Computed values

Crystal, Symmetry, System, Method, Remark, Result, experimental value
Co7In, Fm-3m, at p = 7.5 GPa, MN15-L, -, net magnetic moment μ 1.55 μ_B/atom, -
Ti5NbRu6, Immm, -, vdW-DF3-opt2, doubtful: it includes the strain energy of another functional's geometry, heat of formation -0.68 eV atom⁻¹, -
Ta5Pd, C2/m, -, PET-OMAD-S (machine-learned potential), -, lowest zone-centre optic mode frequency (negative when imaginary) 91.59 cm⁻¹, -
ordered Mg0.4Zn0.6S0.4Se0.6, Imm2, under biaxial strain of +1% in the (010) plane, hybrid DFT (HSE06), -, calculated E_g 2.87 eV, -
LuFeNO, P4/mmm, -, hybrid DFT (HSE06), -, polycrystalline shear modulus in the Voigt-Reuss-Hill approximation 101.3 GPa; Hill-averaged Young's modulus 254.1 GPa; stiffness matrix element C11 278.3 GPa; stiffness matrix element C12 75.55 GPa; stiffness matrix element C13 110.1 GPa; stiffness matrix element C33 462.0 GPa, -
SrZrO3, R-3, -, DFT-PBEsol, -, stiffness matrix element C33 155.3 GPa; stiffness matrix element C44 47.13 GPa; Hill-averaged Poisson ratio 0.319; longitudinal sound velocity v_l (polycrystalline) 6.113 km/s; shear sound speed (polycrystalline) 3.152 km/s; Debye temperature (elastic) 428.8 K, SrZrO3 (Pnma): Poisson's ratio 0.25
ordered MoSSe0.5Te0.5, -, "atomically thin sheet, +0.8% in-plane biaxial strain", r2SCAN+rVV10, doubtful, ionization potential 5.92 eV, -
CdHgZn4Te6, P3m1, -, B1WC, -, calculated lowest direct band-gap energy E_dir 1.199 eV, -
AuIn2, Fm-3m, "+1.5% [111] uniaxial strain, lateral dimensions fixed", DFT (r2SCAN), -, electronic DOS in a window of about ±0.2 eV centered on the Fermi energy 0.337 states/eV per atom; average v_F 12.03 10⁵ m/s; total energy per atom referenced to zero strain 1.128 meV per atom; applied uniaxial stress (σ > 0 for tension) 1.213 GPa, -
MnAg3, Pm-3m, -, DFT (r2SCAN), not the ground state, stiffness matrix element C12 90.21 GPa; stiffness matrix element C44 54.91 GPa; largest local magnetic moment (spin contribution) 4.347 μB; Hill-averaged Poisson ratio 0.352; longitudinal sound velocity v_l (polycrystalline) 3.963 km/s; shear sound speed (polycrystalline) 1.893 km/s, -
MnFe6Pt, Pmm2, cell parameters taken from MnFe6Ni, DFT (r2SCAN), -, net magnetic moment μ 2.51 μ_B/atom, -
Pd9Ni2Au, P4/mmm, at p = 6 GPa, mBEEF, -, net magnetic moment μ 0.38 μ_B/atom, -
SrNb2O6, P-31m, -, HSE06+BSE, -, E_b (lowest direct exciton) 1.198 eV; excitation energy of the lowest-lying bright excitonic state 4.276 eV; onset of the high-absorption region (α ≥ 10/μm) 4.204 eV; reflectance R at λ = 589 nm 13.40 %; real part of the complex refractive index at 589 nm 2.155, -
LuV4Cu3O12, Im-3, -, DFT-PBEsol, doubtful, incompressibility 246 GPa, -
cotunnite HfO2, -, uniaxial strain ε = -1% along [010], DFT (r2SCAN), -, longest Hf bond length in the first coordination shell 2.525 Å; average transverse strain 0.249 %, -
Sc5AlGaN7, R3m, -, hybrid DFT (HSE06), -, calculated E_g 1.22 eV, -